Simulation summary

Q: What does r2SCAN give for the 12 O atoms (those within 4 Å of the defect) at an O vacancy holding one H (charge +1; as H on metal; the missing O was bonded to 2 Ga and 1 Zn; nearest metals Ga at 1.6 Å, Zn at 2.4 Å, Ga at 2.4 Å, Ga at 3.1 Å and Ga at 3.1 Å) in amorphous gallium zinc oxide with an atomic Ga:Zn ratio of 2:1 (remark: not checked against measurements; a learned potential made the glass; without the cell's charged background, about 0.2 eV higher per unit of positive charge)?
A: The mean initial-state O 1s binding-energy shift (relative to the same atoms without the defect) is 0.13 eV.

Q: What does DD-r2SCAN give for a vacancy on the tin sublattice (V(Sn)) in cassiterite (SnO2) (total spin moment of 0 μB in the 0 charge state and 1 μB in the -1 charge state, with a metastable structure in the 0 charge state) (remark: the same atoms are lower as another defect; a lower electronic state was found; one vibration describes it poorly; from an extrapolated curve; such values missed their lab check)?
A: The Huang Rhys factor (charge -1, from the geometry of charge 0) is 120.

Q: What does PBEsol on rescaled r2SCAN geometries give for a free-standing 0.62 nm thick (010) film of TiSi2 [Fddd] (with a the shortest axis and c the longest, 9 atomic layers, both faces Si-terminated and cut 0.72 Å above the next Ti layer, with 4.9 O atoms/nm² adsorbed in an ordered layer on the top face, 300 K, current along [10-1]) (remark: not checked against measurements; very sensitive to the Fermi level)?
A: The ballistic conductance per width is 1.72 G₀/nm, the ballistic conductance per cross-sectional area is 0.217 ×10¹⁵ S/m², the ratio to the bulk's ballistic conductance per area is 0.371, the ratio to the bulk's conductivity (at the same constant relaxation time) is 0.111 and the ratio to the clean film's ballistic conductance (along the same crystal direction) is 0.474.

Q: What does LAK on r2SCAN geometries give for As-doped ZnTe (F-43m, 5.6×10²⁰ cm⁻³, 3.12% of Te sites substituted) (without spin-orbit coupling, r2SCAN+rVV10 cell size and shape kept as before doping, periodically spaced neutral dopants) (remark: not checked against measurements)?
A: The Fermi level below the valence band edge (undoped host with as many holes in rigid bands) is 0.161 eV and the density of states at the Fermi level (undoped host with as many holes in rigid bands) is 5.2e+21 per eV per cm³.

Q: What does a mean-field microkinetic model on rev-vdW-DF2 (worse than guessing on published processes) give for thermal ALD of RuSi on Ru/Si-terminated CsCl-type RuSi(110) from Ru(tmm)(CO)3, then SiCl4, then H2 (doses: 10 Pa for 2 s then 100 Pa for 10 s then 100 Pa for 10 s, with 5 s purges, tmm: trimethylenemethane) (remark: this model missed its lab check; the model has no sink for the precursor's carbon, so any that stays limits growth; some by-products' volatility is assumed; no growth of RuSi; that may be false, as this functional puts deposition too far uphill)?
A: The net Ru growth per cycle (200 °C) is 0.00 atoms/nm² and the net Si growth per cycle (200 °C) is 0.0061 atoms/nm².

Q: What does r2SCAN-D4/SMD//B3LYP-D4 give for the Hf–N bond-breaking step in wet etching of surface-oxidized hafnium nitride by aqueous H2O2 (Hf(OH)3-NHHf(OH)3 cluster, no O–O scission) (3 additional explicit water molecules, 1 M etchant, pathway in which the metal first binds the incoming group) (remark: this method missed its lab check; includes the metal's uptake of water; the metal may hold too few waters; forms with a further bridge, which can be much lower, were left out)?
A: The Gibbs energy of the first transition state relative to the separated reactants (Hf-O forms, 25 °C) is -140.6 kJ/mol, the Gibbs energy of the second intermediate relative to the separated reactants (with the bond whole and a new group other than water on the metal, 25 °C) is -189.4 kJ/mol, the Gibbs energy of the third intermediate relative to the separated reactants (with the bond whole and a new group other than water on the metal, 25 °C) is -190.6 kJ/mol and the Gibbs energy of the fourth transition state relative to the separated reactants (Hf-N breaks, 25 °C) is -128.3 kJ/mol.

Task: estimate the r2SCAN+rVV10 result for a bilayer of GaSe-type GaInTe2 (Te-Ga-In-Te from the bottom) midway between AbbA BccB and AbbA CaaC stacking (stacking order: bottom → top, anions: uppercase) (remark: not checked against measurements).
Answer: energy relative to AbbA BccB stacking 21.46 meV per unit cell, interlayer spacing between the facing atomic planes 3.616 Å and electrostatic potential step (vacuum above minus below) -233.1 mV

Task: estimate the PBEsol ΔSCF on r2SCAN+rVV10 geometries result for a surface Y atom (bonded to 5 O, and to O of the adsorbate; 1.3 Å below the adsorbate-free surface's top heavy atom) beside the adsorbed product of the step OH* + CF3COOH → O2CCF3* + H2O on hydroxylated bixbyite Y2O3(111) surface with 3.1 bridging OH groups per nm² (θ = 0.52 nm⁻²) (remark: its lab check passed, but had no case like this; the product may have lower forms; less sure for a transition metal in a compound).
Answer: core-level Y 3d5/2 binding-energy shift (relative to the substrate's own line) 0.19 eV

Q: What does CCSD(T)//ωB97X-D3(BJ) give for H⁻ production by DEA to gas-phase C2F5CH2OH with CF3CF2CH2O as the neutral fragment (parent molecule: 2,2,3,3,3-pentafluoro-1-propanol) (remark: not checked against measurements)?
A: The thermochemical threshold energy at 0 K is 3.84 eV.

Task: estimate the rev-vdW-DF2 result for the elementary step SiH2Cl2* → SiHCl2* + H* on the Si termination of tetragonal WSi2(112) at 6.4 nm⁻² Br precoverage (periodic surface cell of 1.24 square nanometres) (remark: the layer has a lower arrangement that the search missed; the barrier may be too high, as the path starts above the reactants' lowest state; the surface itself rearranges; the layer rearranges into a higher form than its reference, and a lower one may exist).
Answer: Si-H distance in the transition state (breaking bond) 1.73 Å, magnitude of the transition state's imaginary frequency (rigid slab) 423 cm-1, net Bader charge on the adsorbate in the transition state -0.24 e and zero-point correction to the forward barrier -0.09 eV

Q: What does r2SCAN molecular dynamics give for one impact of a neutral 50 eV Ar atom on rearranged form of amorphous Si3N4 with NH2 and NH (incident at 55° from the normal, on a line that passes 1.34 Å from H 2.4 Å below the top and 1.36 Å from N 3.0 Å below the top, slab at 0 K, depths below the host's highest atom, negative above it) (remark: one trajectory, not a mean; a learned potential made the glass)?
A: The gain in potential energy (at 26.6 fs) is 7.50 eV, the gain in potential energy (at 31.4 fs) is 6.76 eV, the gain in potential energy (at 43.6 fs) is 22.42 eV, the gain in potential energy (at 48.8 fs) is 21.02 eV, the gain in potential energy (at 83.6 fs) is 22.85 eV and the gain in potential energy (at 117.3 fs) is 19.92 eV.

Q: What does PBEsol on HSE06 geometries give for an yttrium–silicon defect pair (Y(Hf)–Si(Hf)) in HfO2 [Pca2_1] (charge 0, spin 1/2, about C1 symmetry, nucleus: Hf with 7 O at 1.99 to 2.24 Å, 1.99 Å from the atom with the most spin) (remark: a lower, rearranged state exists; the electron may be partly the host's own)?
A: The net spin on the atom (in its Voronoi cell) is -0.009 electrons.

Task: estimate the HSE06-D3(BJ)//r2SCAN+rVV10 result for the etch step (*Si)2(*SiH)SiH + F2(g) → (*Si)2SiHF + *SiHF (F2 breaking the Si-Si dimer bond; doped with As; As in place of a subsurface Si, two bonds from the site) on (100) silicon with a 2×1 dimer reconstruction and every dimer atom singly H-terminated (lateral cell size: 1.18 nm²) (remark: not checked against measurements; a state is metallic, and so sensitive to the k-mesh; for very heavy doping, and the dopant's effect is uncertain by about 0.1 eV; its electronic state is in doubt).
Answer: reaction energy (from the separated reactants to the product) -7.58 eV

Q: What does PBEsol on HSE06 geometries give for tin at the aluminum position (Sn(Al)) in 2H-AlN (charge 0, spin 1/2, about Cs symmetry, nucleus: Al with 4 N at 1.89 to 1.90 Å, 5.22 Å from the atom with the most spin) (remark: this charge is never the stable one; rough, as it's sensitive to the k-mesh; the isotropic part lacks core polarization)?
A: The isotropic ²⁷Al hyperfine coupling a is 12.0 MHz and the axial ²⁷Al hyperfine coupling b (A∥ = a + 2b) is 0.23 MHz.

Task: estimate the HSEsol result for a fluorine–calcium defect pair (F(O)–Ca(La)) in rhombohedral LaAlO3 [R-3c] (ground-state structure at each charge state q) (remark: rough, as the host's stress is far from linear; depends on the cell's size; not checked against measurements).
Answer: relaxation volume (charge +1, Fermi level at the valence band top) -1.2 Å³ and relaxation volume (charge +1, Fermi level at the conduction band bottom) -2.9 Å³

Task: estimate the r2SCAN result for titanium at the lanthanum position (Ti(La)) in hexagonal La2O3 (overall spin moment 0 μB when the defect charge is +1, 1 μB when it is 0) (remark: this method missed its lab check).
Answer: transition level above valence band (+1/0) 3.61 eV and transition level below conduction band (+1/0) 0.61 eV